Calculated properties

crystal, system, functional, remark, result
reaction RhCp(CO)2* → RhCp(CO)* + CO* on Rh(111) precovered with 5.7 CO per nm², surface cell area 1.57 nm², optB88-vdW//rev-vdW-DF2, the same calculation in rev-vdW-DF2 missed its lab check on clean surfaces' barriers, forward activation barrier from the adsorbed reactant 0.02 eV; transition-state energy referenced to the vapor-phase reactant -3.45 eV
the reaction Ru(CO)4* → Ru(CO)3* + CO* on Ru(0001) precovered with 7.9 O per nm², 1.02 nm² cell, RPBE//rev-vdW-DF2, a ligand is bound by another atom than usual, forward activation barrier from the adsorbed reactant 0.10 eV
dissociation of adsorbed IrH(PF3)4 into adsorbed Ir(PF3)4 and H on O-precovered Ir(111) (5.0 O atoms per nm²), surface cell area 1.61 nm², r2SCAN+rVV10//rev-vdW-DF2, the same calculation in rev-vdW-DF2 missed its lab check on clean surfaces' barriers; the saddle is mainly another motion than the bond's breaking, forward activation barrier from the adsorbed reactant 0.05 eV
reaction Mo(CH2CHCH2)Cp(CO)2* → Mo(CH2CHCH2)(CO)2* + (Cp)* on Mo(321) precovered with 1.8 CH2CHCH2 per nm², surface cell area 1.67 nm², optB88-vdW//rev-vdW-DF2, "the same calculation in rev-vdW-DF2 missed its lab check on clean surfaces' barriers; the layer rearranges into a higher form than its reference, and a lower one may exist; an adsorbate's ring lies on the surface, and has nearly left its metal; the search may have missed a lower arrangement of the layer", forward activation barrier from the adsorbed reactant 0.60 eV